First-principles data

Within PET-OMat-S (machine-learned potential), a neutral C vacancy (next to 2 Nb, 1 Ta and 3 V) in VTaNbC3 in P-1 (24-atom cell, from the pure elements) is found to have a formation energy of -0.27 eV.